Simulation summary

r2SCAN meta-GGA predicts that Ca2Pd9Bi [P4/mmm] has a plasma frequency of 3.11 eV, a rms Fermi velocity of 3.15 ×10⁵ m/s, a resistivity times mean free path of 18.5 ×10⁻¹⁶ Ω m², a lowest plasma frequency of 2.88 eV, a highest plasma frequency of 3.21 eV and a resistivity times mean free path along best axis of 17.7 ×10⁻¹⁶ Ω m².
r2SCAN meta-GGA gives Ca2PbOsO6 [R3] a plasma frequency of 0.96 eV, a rms Fermi velocity of 1.19 ×10⁵ m/s, a resistivity times mean free path of 68.3 ×10⁻¹⁶ Ω m², a lowest plasma frequency of 0.93 eV, a highest plasma frequency of 1.01 eV and a resistivity times mean free path along best axis of 68.0 ×10⁻¹⁶ Ω m².
r2SCAN meta-GGA predicts that Mg3Rh3Zn2B [P-62m] has a plasma frequency of 3.91 eV, a rms Fermi velocity of 5.84 ×10⁵ m/s, a resistivity times mean free path of 20.4 ×10⁻¹⁶ Ω m², a lowest plasma frequency of 3.83 eV, a highest plasma frequency of 4.05 eV and a resistivity times mean free path along best axis of 18.3 ×10⁻¹⁶ Ω m².
r2SCAN+rVV10 predicts that Ba7ZnBi2O2 [I4/mmm] has a plasma frequency of 0.83 eV, a rms Fermi velocity of 2.38 ×10⁵ m/s, a resistivity times mean free path of 190 ×10⁻¹⁶ Ω m², a lowest plasma frequency of 0.71 eV, a highest plasma frequency of 0.89 eV and a resistivity times mean free path along best axis of 179 ×10⁻¹⁶ Ω m².
r2SCAN meta-GGA predicts that Ti8MnSi2 [Immm] has a plasma frequency of 1.83 eV, a rms Fermi velocity of 1.72 ×10⁵ m/s, a resistivity times mean free path of 28.4 ×10⁻¹⁶ Ω m², a lowest plasma frequency of 1.31 eV, a highest plasma frequency of 2.29 eV and a resistivity times mean free path along best axis of 19.6 ×10⁻¹⁶ Ω m².
r2SCAN meta-GGA predicts that FeNi3 [R-3m] has a plasma frequency of 6.77 eV, a rms Fermi velocity of 4.79 ×10⁵ m/s, a resistivity times mean free path of 6.38 ×10⁻¹⁶ Ω m², a lowest plasma frequency of 5.72 eV, a highest plasma frequency of 7.24 eV and a resistivity times mean free path along best axis of 5.21 ×10⁻¹⁶ Ω m².
r2SCAN meta-GGA gives Ag3Al5 [Amm2] a plasma frequency of 6.74 eV, a rms Fermi velocity of 9.92 ×10⁵ m/s, a resistivity times mean free path of 11.8 ×10⁻¹⁶ Ω m², a lowest plasma frequency of 6.47 eV, a highest plasma frequency of 7.14 eV and a resistivity times mean free path along best axis of 10.4 ×10⁻¹⁶ Ω m².
r2SCAN meta-GGA gives Hf2Pd3Zn2 [C2/m] a plasma frequency of 3.38 eV, a rms Fermi velocity of 4.33 ×10⁵ m/s, a resistivity times mean free path of 20.0 ×10⁻¹⁶ Ω m², a lowest plasma frequency of 3.15 eV, a highest plasma frequency of 3.78 eV and a resistivity times mean free path along best axis of 16.4 ×10⁻¹⁶ Ω m².
r2SCAN meta-GGA gives Ti6IrGa3 [P21/m] a plasma frequency of 1.51 eV, a rms Fermi velocity of 1.67 ×10⁵ m/s, a resistivity times mean free path of 38.5 ×10⁻¹⁶ Ω m², a lowest plasma frequency of 1.42 eV, a highest plasma frequency of 1.64 eV and a resistivity times mean free path along best axis of 33.2 ×10⁻¹⁶ Ω m².
r2SCAN meta-GGA gives SrIrAuGa2 [P4/nmm] a plasma frequency of 4.66 eV, a rms Fermi velocity of 5.96 ×10⁵ m/s, a resistivity times mean free path of 14.3 ×10⁻¹⁶ Ω m², a lowest plasma frequency of 3.80 eV, a highest plasma frequency of 5.03 eV and a resistivity times mean free path along best axis of 12.0 ×10⁻¹⁶ Ω m².
r2SCAN meta-GGA predicts that Sr2Ca6PtAg [Fm-3m] has a plasma frequency of 3.30 eV, a rms Fermi velocity of 5.10 ×10⁵ m/s, a resistivity times mean free path of 24.7 ×10⁻¹⁶ Ω m² and a spin polarisation of current of -8 %.
r2SCAN meta-GGA predicts that Y2ScAg2 [P4/mbm] has a plasma frequency of 2.52 eV, a rms Fermi velocity of 2.56 ×10⁵ m/s, a resistivity times mean free path of 21.3 ×10⁻¹⁶ Ω m², a lowest plasma frequency of 2.29 eV, a highest plasma frequency of 2.93 eV and a resistivity times mean free path along best axis of 16.7 ×10⁻¹⁶ Ω m².
r2SCAN meta-GGA predicts that Ag6ZnGa8 [R-3] has a plasma frequency of 4.70 eV, a rms Fermi velocity of 7.64 ×10⁵ m/s, a resistivity times mean free path of 17.9 ×10⁻¹⁶ Ω m², a lowest plasma frequency of 4.54 eV, a highest plasma frequency of 4.78 eV and a resistivity times mean free path along best axis of 17.6 ×10⁻¹⁶ Ω m².
r2SCAN meta-GGA predicts that V12Zn3Ge [Pmmm] has a plasma frequency of 1.66 eV, a rms Fermi velocity of 1.23 ×10⁵ m/s, a resistivity times mean free path of 24.2 ×10⁻¹⁶ Ω m², a lowest plasma frequency of 1.61 eV, a highest plasma frequency of 1.74 eV and a resistivity times mean free path along best axis of 22.4 ×10⁻¹⁶ Ω m².
r2SCAN meta-GGA gives Ca6AgGa5 [Cmmm] a plasma frequency of 5.00 eV, a rms Fermi velocity of 6.90 ×10⁵ m/s, a resistivity times mean free path of 14.7 ×10⁻¹⁶ Ω m², a lowest plasma frequency of 4.62 eV, a highest plasma frequency of 5.20 eV and a resistivity times mean free path along best axis of 13.4 ×10⁻¹⁶ Ω m².
r2SCAN meta-GGA gives Ti3MnFe4 [P4/mmm] a plasma frequency of 3.85 eV, a rms Fermi velocity of 3.59 ×10⁵ m/s, a resistivity times mean free path of 14.1 ×10⁻¹⁶ Ω m², a lowest plasma frequency of 3.10 eV, a highest plasma frequency of 4.18 eV and a resistivity times mean free path along best axis of 12.4 ×10⁻¹⁶ Ω m².
r2SCAN meta-GGA gives W2MnFe5B2 [P4/mbm] a plasma frequency of 2.74 eV, a rms Fermi velocity of 2.15 ×10⁵ m/s, a resistivity times mean free path of 15.9 ×10⁻¹⁶ Ω m², a lowest plasma frequency of 2.31 eV, a highest plasma frequency of 3.44 eV and a resistivity times mean free path along best axis of 11.8 ×10⁻¹⁶ Ω m².
r2SCAN meta-GGA gives Mg4In5Bi2 [P-1] a plasma frequency of 4.86 eV, a rms Fermi velocity of 7.81 ×10⁵ m/s, a resistivity times mean free path of 17.4 ×10⁻¹⁶ Ω m², a lowest plasma frequency of 4.15 eV, a highest plasma frequency of 5.69 eV and a resistivity times mean free path along best axis of 13.3 ×10⁻¹⁶ Ω m².
r2SCAN meta-GGA predicts that Pd5Ag5Au2 [C2/m] has a plasma frequency of 5.28 eV, a rms Fermi velocity of 7.69 ×10⁵ m/s, a resistivity times mean free path of 14.3 ×10⁻¹⁶ Ω m², a lowest plasma frequency of 4.77 eV, a highest plasma frequency of 5.99 eV and a resistivity times mean free path along best axis of 11.6 ×10⁻¹⁶ Ω m².
r2SCAN meta-GGA gives Co3Pt2Ga8 [Cmmm] a plasma frequency of 4.15 eV, a rms Fermi velocity of 5.82 ×10⁵ m/s, a resistivity times mean free path of 18.0 ×10⁻¹⁶ Ω m², a lowest plasma frequency of 3.39 eV, a highest plasma frequency of 5.33 eV and a resistivity times mean free path along best axis of 11.7 ×10⁻¹⁶ Ω m².
r2SCAN meta-GGA gives Ba4SrZn [P4/mmm] a plasma frequency of 1.80 eV, a rms Fermi velocity of 3.49 ×10⁵ m/s, a resistivity times mean free path of 58.3 ×10⁻¹⁶ Ω m², a lowest plasma frequency of 0.48 eV, a highest plasma frequency of 2.18 eV and a resistivity times mean free path along best axis of 40.4 ×10⁻¹⁶ Ω m².
r2SCAN meta-GGA predicts that Mg5Pd6As [Cmmm] has a plasma frequency of 4.86 eV, a rms Fermi velocity of 6.19 ×10⁵ m/s, a resistivity times mean free path of 13.9 ×10⁻¹⁶ Ω m², a lowest plasma frequency of 4.56 eV, a highest plasma frequency of 5.03 eV and a resistivity times mean free path along best axis of 13.1 ×10⁻¹⁶ Ω m².
r2SCAN meta-GGA gives ordered NiGe0.75Si0.25 [P2_1/m] a plasma frequency of 5.08 eV, a rms Fermi velocity of 6.91 ×10⁵ m/s, a resistivity times mean free path of 13.7 ×10⁻¹⁶ Ω m², a lowest plasma frequency of 4.63 eV, a highest plasma frequency of 5.32 eV and a resistivity times mean free path along best axis of 11.4 ×10⁻¹⁶ Ω m².
r2SCAN meta-GGA gives La2NiPdP2 [P-6m2] a plasma frequency of 2.58 eV, a rms Fermi velocity of 4.45 ×10⁵ m/s, a resistivity times mean free path of 34.7 ×10⁻¹⁶ Ω m², a lowest plasma frequency of 1.37 eV, a highest plasma frequency of 3.01 eV and a resistivity times mean free path along best axis of 26.7 ×10⁻¹⁶ Ω m².